Simulation summary

- rhombohedral AlGaP2 in No. 160, (11-20) surface plane, 3.9 Å film: LAK conduction band minimum below the vacuum level 3.6 eV
- monoclinic Bi3S2SbTe4 in No. 8, 2D form, 2 layers: rVV10 (remark: doubtful) conduction band minimum below the vacuum level 4.5 eV
- monoclinic S3SeW2 in No. 8, 2D form, 1 layer: DFT (PBEsol) (remark: doubtful) conduction band minimum below the vacuum level 3.6 eV
- rock salt ILi, (110) surface plane, 4.2 Å film: RPBE conduction band minimum below the vacuum level 2.0 eV [measured: ILi (Fm-3m): electron affinity = 1.4 eV]
- Cu2O in Pn-3m, (111) surface, 5.0 Å film: DFT (PBE) conduction band minimum below the vacuum level 4.5 eV [measured: Cu2O (cuprite, Pn-3m): electron affinity = 3.1 eV (300 K, approximate)]
- CdI2-type PtSe2, 2D form, 2 layers: DFT (PBE) conduction band minimum below the vacuum level 4.6 eV
- rhombohedral Sb2Te3 in No. 166, 2D form, 3 layers: r2SCAN+D3(BJ) conduction band minimum below the vacuum level 4.2 eV
- r-BN in No. 160, 2D form, 3 layers: rev-vdW-DF2 (remark: doubtful) conduction band minimum below the vacuum level 1.8 eV [measured: BN (cubic, F-43m): electron affinity = -0.3 eV]
- KAlTe2 in I4/mcm, (101) surface, 5.3 Å film: DFT-LDA conduction band minimum below the vacuum level 2.6 eV
- monoclinic CdP4 in No. 14, (010) surface plane, 7.7 Å film: HSE06 hybrid DFT (remark: doubtful: the cells may differ in a second way, such as a distortion that only some of them made, so their differences needn't come from the stated change) conduction band minimum below the vacuum level 4.0 eV
- alpha-CuInSe2, (110) surface plane, 8.2 Å film: DFT (PBEsol) conduction band minimum below the vacuum level 4.4 eV [measured: CuInSe2 (chalcopyrite, I-42d): electron affinity = 4.58 eV (300 K)]
- rock salt AgCl in No. 225, (110) surface plane, 21.2 Å film: r2SCAN+rVV10 conduction band minimum below the vacuum level 4.3 eV [measured: AgCl (Fm-3m): electron affinity = 3 eV]
- Cs2Se in Pnma, (001) surface, 5.3 Å film: DFT (PBEsol) conduction band minimum below the vacuum level 0.9 eV
- trigonal HfSe6Zr2 in No. 162, 2D form, 2 layers: rev-vdW-DF2 conduction band minimum below the vacuum level 5.4 eV
- TiSnS4 in P2/m, sheet, 1 layer: PBE+D3(BJ) conduction band minimum below the vacuum level 6.3 eV
- O3-CoNaO2, (11-20) surface plane, 8.8 Å film: DFT (PBE) conduction band minimum below the vacuum level 3.2 eV
- cinnabar CdTe in No. 152, (10-10) surface plane, 17.0 Å film: DFT (PBE) conduction band minimum below the vacuum level 4.1 eV [measured: CdTe (F-43m): electron affinity = 4.28 eV (p-type)]
- orthorhombic Rb2S3 in No. 36, (100) surface plane, 14.7 Å film: DFT (PBE) conduction band minimum below the vacuum level 3.1 eV
- GeSe4Sn, 2D form: DFT (PBE) conduction band minimum below the vacuum level 5.5 eV
- periclase (MgO), (001) surface plane, 17.0 Å film: PBEsol+D3(BJ) conduction band minimum below the vacuum level 1.6 eV [measured: MgO (Fm-3m): electron affinity = 1.2 eV]
- Zn5S3SeTe in Imm2, (100) surface, 3.9 Å film: DFT (PBEsol) conduction band minimum below the vacuum level 3.3 eV
- CaBe2CS in P3m1, (11-20) surface, 5.1 Å film: WC conduction band minimum below the vacuum level 1.9 eV
- orthorhombic AlGaInP3 in No. 44, (010) surface plane, 4.0 Å film: optB88-vdW conduction band minimum below the vacuum level 3.8 eV
- trigonal CdSn2Te3 in No. 164, (10-10) surface plane, 3.9 Å film: DFT (PBE) conduction band minimum below the vacuum level 4.2 eV
- HfPtS4, 2D form: DFT-LDA conduction band minimum below the vacuum level 5.0 eV
- 2H-CSi, (10-10) surface plane, 13.4 Å film, hydrogen-capped: HSE06@PBE conduction band minimum below the vacuum level 1.9 eV
- Ga4Te2SeS, sheet: PBEsol+D3 (remark: doubtful) conduction band minimum below the vacuum level 4.1 eV
- monoclinic ReS4Ta in No. 6, 2D form, 1 layer: DFT-LDA conduction band minimum below the vacuum level 4.4 eV
- PtS2 in P-3m1, sheet, 4 layers: PBE+D3(BJ) conduction band minimum below the vacuum level 4.9 eV
- HNaS, (100) slab, about 11 Å thick (on the ordered crystal's own axes), with Ag for the outermost Na: DFT (PBEsol) conduction band minimum below the vacuum level 4.0 eV
- theta-Al2O3 in C2/m, (001) surface, 16.5 Å film: DFT (PBE) conduction band minimum below the vacuum level 3.7 eV [measured: Al2O3 (phase not stated): electron affinity = 1.92 eV]
- trigonal CGe2Si in No. 156, (11-20) surface plane, 7.1 Å film: DFT (PBEsol) conduction band minimum below the vacuum level 4.3 eV